Simulation summary

amorphous Ga-Zn oxide (Ga:Zn = 5:1), Ga atom (bonded to 4 O; 3.70 Å from the defect) at an O vacancy holding one H (charge -1; as H on metal; the missing O was bonded to 2 Ga and 1 Zn; nearest metals Ga at 1.4 Å, Ga at 1.8 Å, Zn at 2.8 Å, Ga at 3.2 Å and Ga at 3.3 Å) by LAK on r2SCAN geometries (remark: such values missed their lab check; a learned potential made the glass; metals trap two of the electrons) → ⁷¹Ga NMR quadrupolar coupling parameter C_Q 24.9 MHz